SrIrGe3 (space group I4mm), (100) surface, slab thickness = 8.9 Å / DFT (r2SCAN) / theoretical band gap: 0.00 eV
Co2Si (space group Pnma), Li_Co (site 1 of 2), substituted fraction x = 1/16 / MACE-MPA-0 (machine-learned potential) / ΔE_sub: 0.18 eV
Mn2TiCrTe6 (space group R3) / DFT (r2SCAN) / average DOS within approximately ±0.4 eV of the Fermi level: 0.492 states/eV per atom / spin polarisation in the vicinity of the Fermi level: 15.50 % / largest on-site spin moment: 4.297 μ_B
ZrPtZnIn (space group F-43m), (110) surface, slab thickness = 4.6 Å / DFT (r2SCAN) / average DOS within approximately ±0.2 eV of the Fermi level: 0.927 states/eV per atom
Ti3MoC4 (space group C2/m), (010) surface, slab thickness = 6.1 Å / hybrid DFT (HSE06) / theoretical band gap: 0.00 eV
CrRu2 (space group Pnma) / DFT (r2SCAN) / average DOS within approximately ±0.4 eV of the Fermi level: 0.827 states/eV per atom
HfGaAl (space group P4/nmm), (100) surface, 7.7 Å film / DFT (PBEsol) / surface energy σ: 1.79 J m⁻²
ordered In0.625Al0.375As (space group Cm), Ge_Al (site 2 of 3), substituted fraction x = 1/6 / SevenNet-0 (machine-learned potential) / ΔE_sub: 1.07 eV